DFT results

Within DFT-PBEsol, orthorhombic CaPbHf2O6 in #44 is found to have an electron band mass of 0.52 m0.
Within DFT-r2SCAN, tetragonal Ga4AlAs5 in #119 is found to have an electron band mass of 0.07 m0.
trigonal RbMgBiBr6 in #149 was studied in HLE17, where its electron band mass equals 1.76 m0.
cubic SrHfF6 in #225 was studied in SCAN+rVV10, where its electron band mass equals 0.66 m0.
Within r2SCAN+D4, tetragonal MgK2ZnH4F2 in #139 is found to have an electron band mass of 0.41 m0.
orthorhombic Cs2PdBr3Cl in #38 was studied in PBEsol+SOC (remark: doubtful), where its electron band mass equals 1.27 m0.
Within DFT-PBEsol, K2NaLiTe2 in P-4m2 is found to have an electron band mass of 0.22 m0.
Within DFT-r2SCAN, rhombohedral ScCd3AlO6 in #160 is found to have an electron band mass of 0.31 m0.